| Formula | Symmetry | Theory | Result | measured |
|---|---|---|---|---|
| Ga9La4Ge | Amm2 | r²SCAN | volume per atom 22.5 Å³/atom | - |
| MoCrSrO7 | C2/m | r²SCAN | volumetric mass density 3.41 g/cm^3; formation energy with respect to competing phases 44 meV per atom; crystal binding energy relative to isolated atoms 5.39 eV per atom | - |
| GaFeCa2O5F | Cc | r²SCAN+U | volume per atom 11.0 Å³/atom | - |
| lutetium oxybromide | R-3m | r²SCAN+D4 | volumetric mass density 7.54 g/cm^3; formation energy with respect to competing phases -75 meV per atom | - |
| OsFeSr2O6 | P-1 | r²SCAN | volume per atom 12.7 Å³/atom | - |
| Bi2BaO4 | P4/mmm | r²SCAN+rVV10 | volume per atom 22.0 Å³/atom | - |
| Zr3O5Se | Pmmn | HSE | calculated direct gap Eg^dir 2.86 eV | - |
| CuF2 | Pca21 | r²SCAN+rVV10 | formation energy from the elements -1.83 eV per atom | CuF2 (P21/c): formation enthalpy = -542.7 kJ/mol (298 K) |
| AgMnF4 | P-1 | GGA-PBE | magnetic energy difference ΔE = E_other − EFM (lowest-energy other order) 8.4 meV per magnetic atom | - |
| Ba2AuAs | Cmcm | r²SCAN | formation energy from the elements -0.99 eV per atom | - |
| BaMgS2 | I-42d | HSEsol | calculated band gap 3.76 eV | - |
| MoWNb | Fmm2 | r²SCAN | volume per atom 16.4 Å³/atom | - |